DFT results

| Compound | Symmetry | Theory | Remark | net spin moment [μB/atom] |
|---|---|---|---|---|
| BaAlGe | P63/mmc | r²SCAN | - | 0.0 |
| Hg2CdZnTe4 | P-42m | r2SCAN+rVV10 | - | 0.0 |
| monoclinic ordered K₀.₅Na₂.₅VOS₃ | #4 | HSE06 | - | 0.0 |
| Ba2Ge4Te3Se7 | Cc | r2SCAN+rVV10 | - | 0.0 |
| rhombohedral In1 Se3 Si1 | #148 | r2SCAN+rVV10 | - | 0.0 |
| rhombohedral Ca1 Cu1 Li1 Sn2 Te4 | #160 | HSE06 | - | 0.0 |
| tetragonal Ge1 Li2 Mg1 Te4 | #82 | r2SCAN+rVV10 | - | 0.0 |
| Ag2NiV2O7 | C2/c | r2SCAN+U | the magnetic order is undecided | 0.0 |